mercury zinc sulfide (Hg₂Zn₅S₇) (space group I4̄m2, tetragonal), -3% (001) biaxial strain / Stillinger-Weber (force field) / atomic volume: 21 Å3/atom
MoZn (space group I4/mmm), +2% biaxial strain in the (100) plane / r²SCAN+rVV10 / atomic volume: 15 Å3/atom